compound, symmetry, theory, volume per atom [Å3/atom]
C1 N1 Nb1 Zr1, "Pmma, No. 51", TM, 11.6
Ga2 La1 Rh2, "P4/nmm, No. 129", hybrid DFT (HSE06), 18.8